Calculated properties

orthorhombic lithium magnesium nitride(301) slab by r2SCAN meta-GGA (remark: may be polar) -> surface energy per unit area 1.21 J/m2
Sm3Au3Sb4(211) slab [I-43d] by r2SCAN meta-GGA -> surface energy per unit area 0.96 J/m2
HfTeO5(31-1) slab [Cc] by r2SCAN meta-GGA (remark: may be polar) -> surface energy per unit area 1.30 J/m2
ZnV2O4 [Fd-3m], (100) surface by r2SCAN meta-GGA -> surface energy per unit area 1.43 J/m2
NbSi(111) slab [Cmcm] by r2SCAN+rVV10 -> surface energy per unit area 1.65 J/m2
Y4GaN3 [P63/mmc], (20-23) surface by r2SCAN+rVV10 -> surface energy per unit area 1.69 J/m2
pyrite-type RuS2 [Pa-3], (210) surface by r2SCAN+rVV10 (remark: may be polar) -> surface energy per unit area 1.88 J/m2
HfZrO(01-13) slab [P3m1] by r2SCAN meta-GGA -> surface energy per unit area 1.68 J/m2